First-principles data

Compound  Space group  System  Method  Formation energy per atom [eV per atom]
TlAuSe6  P-1  -  r2SCAN+rVV10  -0.04
SrNi  R-3m  -  r2SCAN+rVV10  -0.01
trigonal Fe2Te  #164  -  r2SCAN+rVV10  0.00
ZnSnSb0.75P1.25  I-42d  random alloy  r2SCAN+rVV10  -0.16